Calculated properties

Compound; System; Theory; Remark; Thermochemical threshold energy at 0 K [eV]
the gas-phase dissociative electron attachment e⁻ + GeHMeCl2 → GeMeCl2⁻ + H; -; ωB97M-V//ωB97X-D3(BJ); not checked against measurements; 0.47
gas-phase dissociative electron attachment e⁻ + Se(NEtMe)(OH) → Se(OH) + NEtMe⁻; -; CCSD(T)//ωB97X-D3(BJ); not checked against measurements; 1.68
gas-phase dissociative electron attachment e⁻ + Ta(NtBu)Cl3 → Ta(NtBu)Cl2 + Cl⁻; -; B2GP-PLYP-D3(BJ)//ωB97X-D3(BJ); not checked against measurements; 1.50
gas-phase dissociative electron attachment e⁻ + Si(OtBu) → Si + OtBu⁻; -; r²SCAN-D4//ωB97X-D3(BJ); not checked against measurements; 2.75
gas-phase dissociative ionization e⁻ + CuCp(OH) → CuCp⁺ + OH + 2 e⁻; -; ωB97M-V//ωB97X-D3(BJ); not checked against measurements; 10.34
dissociative electron attachment to gas-phase CClBrI yielding CClI⁻ + Br; -; B2GP-PLYP-D3(BJ)//ωB97X-D3(BJ); not checked against measurements; 0.45
gas-phase dissociative ionization e⁻ + Rh(hfac)(C2H4) → Rh(hfac) + C2H4⁺ + 2 e⁻; hfac: hexafluoroacetylacetonato; ωB97M-V//ωB97X-D3(BJ); "not checked against measurements; a ground state's spin is unsure"; 11.90
the gas-phase ion-pair formation e⁻ + TiCl(OH)3 → TiCl(OH)2⁺ + OH⁻ + e⁻; -; ωB97M-V//ωB97X-D3(BJ); not checked against measurements; 10.67
formation of the CCl⁺/O⁻ ion pair in electron collisions with free ClCO molecules; -; B2GP-PLYP-D3(BJ)//ωB97X-D3(BJ); not checked against measurements; 14.74
the gas-phase dissociative electron attachment e⁻ + SiFCl2Br → SiFCl2 + Br⁻; -; PBE0-D3(BJ)//ωB97X-D3(BJ); not checked against measurements; 0.69
gas-phase dissociative electron attachment e⁻ + AsCl2(NEtMe) → AsCl(NEtMe) + Cl⁻; -; CCSD(T)//ωB97X-D3(BJ); not checked against measurements; -0.20
the gas-phase dissociative electron attachment e⁻ + BMe2(AsH3) → BMe(AsH3) + CH3⁻; -; B2GP-PLYP-D3(BJ)//ωB97X-D3(BJ); "not checked against measurements; a ground state's spin is unsure; the neutral has a lower form"; 3.67
gas-phase DEA reaction PF2Cl + e⁻ → PF2 + Cl⁻; -; r²SCAN-D4//ωB97X-D3(BJ); not checked against measurements; 0.11
NH2⁻ formation via the gas-phase ion-pair process Nb(NH2) + e → NH2⁻ + Nb⁺ + e; -; r²SCAN-D4//ωB97X-D3(BJ); "not checked against measurements; an atom's spin-orbit lowering may be too small"; 10.30
dissociative electron attachment to gas-phase CrOF2 yielding CrOF⁻ + F; -; CCSD(T)//ωB97X-D3(BJ); "not checked against measurements; some of this molecule's thresholds have a large triples correction"; 3.62
gas-phase electron-impact dissociative ionization SnCl2Br + e⁻ → Cl⁺ + SnClBr + 2e⁻; -; r²SCAN-D4//ωB97X-D3(BJ); not checked against measurements; 15.09